Task: estimate the rev-vdW-DF2 result for SiCl3/CoSi2(111) (Si-terminated).
Answer: net charge of the adsorbed species by Bader analysis -0.21 e, Δφ on adsorption at 1.12 nm² per adsorbate 0.52 eV and highest-frequency harmonic mode of the adsorbate 481 cm^-1

Task: estimate the optB88-vdW//rev-vdW-DF2 result for N–O bond cleavage in adsorbed NO, leaving N* and O*, on NiAl(110) with mixed Al/Ni termination (remark: not checked against measurements).
Answer: energy of reaction with all species adsorbed separately -2.67 eV

Task: estimate the transition-state theory on rev-vdW-DF2//r2SCAN+rVV10 result for the reaction O-H* + B2H6 → O-BH2* + BH3* + H2 (with further changes of bonds) on amorphous Si2N2O with surface coverages of 1.7 nm⁻² for NH2, 3.4 nm⁻² for OH and 3.4 nm⁻² for NH (surface cell area 1.18 nm², p = 10 Pa) (remark: this method missed its lab check on sticking probabilities; a lower path may exist; its edge-sharing tetrahedra may be unusually reactive; one patch of a glass that a learned potential made; other bonds change too; the slab has a lower form).
Answer: Ea(from adsorbed state, 250 °C) in the Arrhenius rate law 0.75 eV, log10 of the rate constant from the adsorbed state in s⁻¹ at 250 °C 4.3, common logarithm of the rate coefficient for the reverse process (per second) at 250 °C 4.7 and log10 of the probability of reaction per gas-surface collision at 250 °C -8.3

Q: What does PBE0-D3(BJ)//ωB97X-D3(BJ) give for gaseous Rh(MeCp) (remark: the singlet is spin-contaminated, so the true gap may be twice this)?
A: The singlet–triplet splitting E(S) − E(T) is 25.5 kJ/mol.

Task: estimate the PBE0-D3(BJ)//ωB97X-D3(BJ) result for gaseous Ru(O2CH)3⁺ (triplet, cation of: tris(formato)ruthenium).
Answer: S–T gap E_singlet − E_triplet (without ZPVE) 0.33 eV

Q: What does PBEsol give for tetragonal (P42/nmc) ZrO2 with Si on 12.5% of the cation sites, with the dopants filling adjacent cation planes in turn, normal to the polar phase's c axis (stress-free, Zr28Si4O64 cell) (remark: the same calculation in r2SCAN+rVV10 missed its lab check; the monoclinic phase is strongly distorted)?
A: The relative energy (monoclinic phase = 0) is -61.5 meV per formula unit.

Q: What does scalar-relativistic Hartree-Fock give for the argon–rubidium neutral-atom pair in isolation (energies in the center-of-mass system, classical scattering by the repulsive branch of the lowest state identified) (remark: not checked against measurements)?
A: The MTCS at 100 eV is 4.68 Å², the MTCS at 300 eV is 2.58 Å², the MTCS at 1000 eV is 1.20 Å² and the MTCS at 3000 eV is 0.572 Å².

Q: What does CCSD(T)//PBE0-D3(BJ) give for the gas-phase reaction Hf(NHiPr)(NMe2)3 → HfH(NMe2)3 + HN=CMe2 (remark: not checked against measurements)?
A: The heat of reaction at 298 K (ΔH, negative if exothermic) is 177.6 kJ/mol.

Task: estimate the r2SCAN+rVV10 result for the etch step HF(g) → F (on 1 Zn) + H (on 1 O) (HF splitting its H-F bond, starting over Zn and O) on bare wurtzite ZnO(10-10) (1.34 nm² cell) (remark: not checked against measurements; no saddle was found).
Answer: activation energy barrier with the start of the path taken as zero 0.00 eV

Q: What does RPBE//rev-vdW-DF2 give for the reaction Pt(CH3C(O)CHC(CH2)O)* → Pt* + CH3C(O)CHC(CH2)O* on Si-terminated PtSi(011) (axes b < a < c)?
A: The energy barrier for the surface reaction from the adsorbed initial state is 0.32 eV.

Task: estimate the PBE0-D3(BJ)//ωB97X-D3(BJ) result for gaseous SiF3 (name: silicon trifluoride) (remark: not checked against measurements).
Answer: vertical ionization energy 10.78 eV, vertical electron affinity EA_v 1.55 eV and vertical detachment energy of the anion 3.07 eV

Q: What does harmonic transition-state theory on rev-vdW-DF2 give for the reaction CH3NH2* → CH3* + NH2* on W(110) (remark: this method missed its lab check on barriers; only an estimate, as no saddle converged)?
A: The 200 °C forward rate constant, log10(k/s⁻¹) is 1.0, the 300 °C forward rate constant, log10(k/s⁻¹) is 2.8, the 400 °C forward rate constant, log10(k/s⁻¹) is 4.2, the log10 of the reverse rate constant in s⁻¹ at 300 °C, per site at unit coverages is -8.8 and the log₁₀ of the surface reaction probability per collision from the gas phase at 300 °C is -2.2.

Task: estimate the rev-vdW-DF2 result for the H-transfer step from adsorbed HCHO to the Mo(111) surface, HCHO* → HCO* + H* (remark: this method missed its lab check).
Answer: energy barrier for the surface reaction from the adsorbed initial state 0.55 eV and Ea,app (from the gas-phase reactant) -1.65 eV

Q: What does CCSD(T)//ωB97X-D3(BJ) give for the gas-phase dissociative ionization e⁻ + MoO2Cl(OEt) → MoO2Cl⁺ + OEt + 2 e⁻ (remark: not checked against measurements; some of this molecule's thresholds have a large triples correction; a structure keeps a stray imaginary mode)?
A: The 0 K thermochemical threshold energy is 13.57 eV.

Q: What does r²SCAN give for C-adsorbed hcp Ru(10-11) surface with one C adatom per surface cell (cleaved so that the top layer lies 0.34 Å above the next layer, surface cell of 105 Å²)?
A: The average Ru–C bond length between deposited atoms and the substrate is 2.10 angstrom.

Task: estimate the RPBE on r2SCAN+rVV10 geometries result for single Li atom on freestanding 1T-PtS2 monolayer with one S vacancy in the top S layer (remark: the same calculation in r2SCAN+rVV10 missed its lab check).
Answer: E_bind at the most favourable binding site, free-atom reference, positive when bound 2.51 eV, ETS − E_free atom for penetration through the sheet -0.49 eV, energy relative to an adatom on the pristine sheet at its deepest site -0.67 eV and transition-state energy for passing through the sheet, relative to an adatom on the pristine sheet 1.35 eV

Q: What does optB88-vdW//rev-vdW-DF2 give for SiCl3 adsorbed on Si-terminated C49-TiSi2(021) (axes a < c < b) (remark: the same calculation in rev-vdW-DF2 missed its lab check)?
A: The formation energy relative to HCl(g), SiH4(g) and H2(g) is -3.35 eV.

Task: estimate the r²SCAN result for heavily Bi-doped 4H-SiC (P6_3mc) with 6.25% substitution on the C sublattice (3.0×10²¹ cm⁻³) (ordered neutral h-site dopants, 4 Si neighbors, undoped-host lattice (r2SCAN), site sym. 3m, w/o SOC) (remark: not checked against measurements; another form is close in energy, and other methods may prefer it; the valence band edge is ill-defined).
Answer: calculated mean energy of the third-lowest majority-spin impurity band in the gap (above the valence band edge) 1.71 eV, calculated bottom of the third-lowest majority-spin impurity band in the gap (above the valence band edge) 1.48 eV, calculated top of the third-lowest majority-spin impurity band in the gap (above the valence band edge) 2.20 eV, filling of the third-lowest majority-spin impurity band in the gap 78 %, share on Bi of the third-lowest majority-spin impurity band in the gap 33 % and share on Bi's neighbors of the third-lowest majority-spin impurity band in the gap 23 %

Task: estimate the HSE06 on r2SCAN geometries result for an O atom (bonded to 4 In; 3.41 Å from the defect) at interstitial H (charge -1; as a hydroxyl; nearest metals In at 2.6 Å, In at 2.7 Å, In at 2.7 Å, In at 3.2 Å and In at 3.2 Å) in amorphous In2O3 (remark: such values missed their lab check; a learned potential made the glass; it may ionize in a larger cell; metals trap two of the electrons, and in HSE06 such forms are almost never as stable as charge +1; includes a lasting rearrangement of the glass; the sign means little, as η is near 1).
Answer: ¹⁷O quadrupolar coupling constant C_Q 1.91 MHz

Q: What does PBE0-D3(BJ)/SMD//B3LYP-D4 give for aqueous Y-O scission with HF2⁻ as the etching species (Y(OH)F(H2O)-OY(OH)2(H2O) cluster for Y2O3) (plus 3 explicit H2O, etchant conc. 1 M, route beginning with attachment of the incoming group to the metal) (remark: this method missed its lab check; rough, as its top isn't a saddle; the metal has fewer neighbors than in many solids, so may react far more easily than its film; the metal may hold too few waters; ωB97M-V's barriers on metals are below measured ones; forms with a further bridge, which can be much lower, were left out)?
A: The Gibbs free energy of activation ΔG‡ at 25 °C for the greatest climb from the reactants or any previously reached minimum is 33.1 kJ/mol and the log10 of the per-bond transition state theory rate in s⁻¹ at 25 °C in 1 M etchant is 7.0.

Task: estimate the harmonic transition-state theory on optB88-vdW//rev-vdW-DF2 result for the reaction cyclo[CH(SiCl)CHCHCHCH]* → (Cp)* + SiCl* on Si-terminated Mo3Si(110) (remark: the same calculation in rev-vdW-DF2 missed its lab check on barriers; the barrier may be far too high, as the path may not begin at the reactant's lowest pose).
Answer: 200 °C forward rate constant, log10(k/s⁻¹) 6.9, 300 °C forward rate constant, log10(k/s⁻¹) 8.2, 400 °C forward rate constant, log10(k/s⁻¹) 9.1 and log10 of the reverse rate constant in s⁻¹ at 300 °C, per site at unit coverages 7.4

Task: estimate the ωB97M-V//ωB97X-D3(BJ) result for the gas-phase dissociative electron attachment e⁻ + CF2ClI → CFClI + F⁻ (remark: not checked against measurements).
Answer: 0 K thermochemical threshold energy 1.52 eV

Q: What does r2SCAN+rVV10 give for a free-standing (111) film of 5 cation layers cut from cubic P-43m ZrO2 (at -6% biaxial strain, bare, held to its symmetry) (remark: not checked against measurements; keeps its phase only while its symmetry is held; the k-mesh can miss a band edge)?
A: The ionization energy at the positive polar face is 7.33 eV, the IE of the P⁻ face is 7.51 eV, the depth of the conduction band minimum below the vacuum level of the positive polar face is 3.13 eV, the electron affinity of the negative polar surface is 3.31 eV and the calculated bandgap energy (counting any surface states) is 4.20 eV.

Task: estimate the transition-state theory on rev-vdW-DF2//r2SCAN+rVV10 result for the reaction BuPO3H2 → O2P(OH)Bu* + H* (by O-H scission; BuPO3H2 = butylphosphonic acid) on amorphous HfO2 with 6.7 OH/nm² (surface cell area 1.19 nm², p = 10 Pa) (remark: this method missed its lab check on sticking probabilities; a lower path may exist; one patch of a glass that a learned potential made; with estimated vibrations).
Answer: log10 of the rate constant from the adsorbed state in s⁻¹ at 250 °C 12.9

Q: What does HSE06 give for arsenic on the selenium site (AsSe) in gamma-indium(II) selenide (lattice site of multiplicity 3 and Wyckoff letter a, bonded to 3 In, bond lengths averaging 2.65 Å)?
A: The closest arsenic–indium distance, charge state 0 is 2.59 angstrom and the arsenic displacement from the lattice site in the 0 charge state is 0.17 angstrom.

Q: What does r2SCAN-D4//ωB97X-D3(BJ) give for gaseous ZrCpH (name: (cyclopentadienyl)hydridozirconium) (remark: the singlet is spin-contaminated, so the true gap is probably about twice this)?
A: The S–T gap E_singlet − E_triplet (without ZPVE) is 0.15 eV.

Q: What does transition-state theory on optB88-vdW//r2SCAN+rVV10 give for the reaction MoOF4 → MoF4* + O* on clean Pt(111) (surface cell area 1.07 nm², p = 10 Pa) (remark: r2SCAN+rVV10 missed its lab check on sticking probabilities; its electronic state is in doubt; the product can fall back, so it assumes a further step that takes 1 s; with estimated vibrations)?
A: The log10(net TOF / s⁻¹) at 150 °C, without competing reactions is -15.9, the log10(net TOF / s⁻¹) at 250 °C, without competing reactions is -15.2, the log10(net TOF / s⁻¹) at 350 °C, without competing reactions is -14.6 and the log10(net TOF / s⁻¹) at 450 °C, without competing reactions is -14.2.

Q: What does HSE06 on r2SCAN+rVV10 geometries give for anatase TiO2 with 2 Al for Ti and 1 O vacancy in 8 formula units (lowest arrangement found, stress-free) (remark: the same calculation in r2SCAN+rVV10 missed its lab check; a lower form of the rutile cell exists; the anatase cell is partly reconstructed; a lower form of the anatase cell exists; these methods wrongly put other TiO2 phases below rutile)?
A: The total energy with respect to the rutile phase is -65.4 meV per formula unit.

Task: estimate the r2SCAN+rVV10 result for Hf0.5Zr0.5O2 in the tetragonal P42/nmc structure with Sc replacing 18.8% of the cations, charge-balanced by vacancies on 4.69% of the O sites (fully relaxed, single Hf13Zr13Sc6O61 SQS) (remark: the tetragonal cell is distorted, and is tetragonal only on average; nearer to cubic than to tetragonal).
Answer: Bader charge of Sc (average) 2.13 e, Bader charge of Hf (average) 2.73 e, Bader charge of Zr (average) 2.69 e and Bader charge of O (average) -1.36 e

Task: estimate the transition-state theory on optB88-vdW//r2SCAN+rVV10 result for bis(ethylcyclopentadienyl)ruthenium adsorbed on a full inhibitor layer of tris(dimethylamino)(methyl)silane (bound by SiMe(NMe2)3 + H* → SiC5H15N2* + C2H7N; 1.4 per nm²), less one molecule per cell, on amorphous SiO2 with 4.1 OH/nm² (A = 1.45 nm² per cell) (remark: not checked against measurements; one patch of a glass that a learned potential made; the slab has a lower form; with estimated vibrations).
Answer: Arrhenius E_des for intact molecular desorption at 250 °C 1.34 eV, log10[k_des,mol (s⁻¹)] at 150 °C 2.3, log10[k_des,mol (s⁻¹)] at 250 °C 5.4 and log10[k_des,mol (s⁻¹)] at 350 °C 7.4

Task: estimate the transition-state theory on HSE06-D3(BJ)//r2SCAN+rVV10 result for the reaction SiHCl(g) → SiHCl* (addition to dangling bonds; the Si atom bridges the two sites) at the two atoms of one dimer (bare Ge and bare Ge) on Si(001)-(2×1) with all other surface sites capped by H (A = 2.36 nm² per surface cell) (remark: r2SCAN+rVV10 missed its lab check on barriers; a barrierless path may exist).
Answer: log10 of the rate coefficient in s⁻¹ for crossing the barrier out of the adsorbed state at 400 °C 11.4, log10 of the rate coefficient in s⁻¹ for crossing the barrier out of the adsorbed state at 600 °C 11.7, log10 of the rate coefficient in s⁻¹ for crossing the barrier out of the adsorbed state at 800 °C 11.9 and log10 of the rate coefficient in s⁻¹ for crossing the barrier out of the adsorbed state at 1000 °C 12.0

Task: estimate the scalar-relativistic MP2 result for the iodine–rhenium neutral-atom pair in isolation (lowest state found, E(AB) − E(A) − E(B)) (remark: not checked against measurements).
Answer: potential energy of interaction with the atoms 0.5 Å apart 4244.9 eV, potential energy of interaction with the atoms 0.6 Å apart 2346.4 eV, potential energy of interaction with the atoms 0.7 Å apart 1353.1 eV, potential energy of interaction with the atoms 0.8 Å apart 805.0 eV, potential energy of interaction with the atoms 0.9 Å apart 500.3 eV and potential energy of interaction with the atoms 1 Å apart 320.8 eV